Calculated properties

Q: What does r2SCAN give for C on Si's site next to vanadium (V, which isn't a vacancy) on Si's site in 4H-SiC (P63mc) (4H polytype, charge -1, C1 symmetry, atom: the defect's C, with 4 C as neighbours) (remark: the defect has a further local mode, which wasn't calculated)?
A: The Einstein wavenumber ν̃_E in the stiffest direction with the remaining atoms held fixed is 732 cm^-1, the second-highest vibrational wavenumber from the single-atom partial Hessian (all other atoms frozen) is 681 cm^-1 and the single-atom vibrational frequency in the softest direction with all other atoms frozen is 669 cm^-1.

Task: estimate the r2SCAN result for Co substituting for C at the Lomer dislocation in carbon (C) (#227) (Burgers vector 1/2⟨110⟩, line along ⟨110⟩, glide plane (001), core structure: 5/7 ring, one defect per 10.1 Å of line) (remark: the crystal between the cell's cores is strongly sheared).
Answer: nearest-neighbour distance of Co in the bulk, charge state 0 1.73 Å, Löwdin atomic charge on Co in the bulk (q = 0) 0.88 e, m_Hirshfeld(Co) in the bulk, q = 0 0.50 μ_B and ΔV_rel (bulk, q = 0) 7.9 Å³

Q: What does ωB97M-V//ωB97X-D3(BJ) give for the product complex of the gas-phase silylation MoOF4 + SiH2Cl2 → MoO(SiHCl2)F3 + HF (singlet) (remark: not checked against measurements)?
A: The enthalpy at 298 K with respect to the infinitely separated reactants is 62.4 kJ mol⁻¹.

Q: What does HSE06 give for an Al vacancy near the interface of Si3N4 on the polar faces of Al0.25Ga0.75N (3.9 Å into the Al0.25Ga0.75N from interface 2, the N face, (000-1), of Al0.25Ga0.75N against Si3N4, at a site bonded to 4 N) (remark: one site in one model; the defect moves or rebonds away from this site)?
A: The total spin magnetization in charge state -3 is 0.00 μ_B and the closest N–N distance across the vacancy at charge -3 is 2.91 Å.

Task: estimate the PBEsol result for Au diffusion along the coincidence interface of Cu(111) with N-terminated WC-type TaN(0001) (matched at 4:3 surface cells, rotated by 30°, TaN strained by -0.6% and -0.6%) (remark: the same calculation in r2SCAN missed its lab check; an idealized interface).
Answer: segregation energy from the Cu lattice interior, most stable bulk site as reference (negative = stable segregation) -0.04 eV

Q: What does r2SCAN give for aluminum arsenide (AlAs) (#216) (in biaxial tension in (100), equal strains in the plane, free along its normal)?
A: The lowest vibrational frequency of a small supercell biaxially strained by 20% (rigid translations removed, imaginary shown as negative) is 2.28 THz.

Task: estimate the LAK ΔSCF on r2SCAN geometries result for an O atom (bonded to 3 Zr at 2.07 to 2.23 Å; 0.6 Å from the defect's centre; 4.5 Å into the amorphous ZrO2 from the electrode's outer plane) at an O vacancy (3.9 Å into the amorphous ZrO2 from the electrode's outer plane) in a stack of TiN(001)/amorphous ZrO2/TiN(001) with an excess of 5.2 O atoms nm⁻² (remark: atoms' shifts narrowly missed their lab check; one small model of the interface; includes a wider rearrangement of the stack; atoms move off their sites; the defect has rebonded away from its first site).
Answer: ΔBE (O 1s, same atom, with defect minus without) 0.42 eV

Q: What does DD-r2SCAN give for the point defect H_i in bromellite (beryllium oxide) (net spin 1 μB at charge 0 and 0 μB at charge -1) (remark: one charge is never the lowest (negative U))?
A: The total mass-weighted distortion ΔQ (0/-1) is 1.51 amu^½ Å and the largest single-atom relaxation between charge states 0 and -1 is 0.22 Å.